| crystal | theory | remark | result |
|---|---|---|---|
| the reaction SiN(CH3)2* + H* → HN(CH3)2* + Si* on Si-terminated ZrSi2(021) (axes c < a < b) | rev-vdW-DF2 | the saddle is only one stage's, and another may be higher; DFT didn't follow the whole path | length of the breaking N-Si bond in the transition state 1.88 Å; d(N–H) at the transition state for the incipient bond 1.54 Å; ν‡ (magnitude of the imaginary frequency, fixed slab) 1224 1/cm; q_Bader(ads) at the TS -0.26 e; zero-point energy correction to the forward activation energy -0.06 eV |
| scission of surface-bound SiFN(CH3)2 into surface-bound N(CH3)2 and SiF on the Si/Ti termination of Ti5Si3(0001) | rev-vdW-DF2 | the program warned about an electronic state | length of the breaking N-Si bond in the transition state 3.30 Å; ν‡ (magnitude of the imaginary frequency, fixed slab) 125 1/cm; q_Bader(ads) at the TS -1.29 e; zero-point energy correction to the forward activation energy -0.07 eV |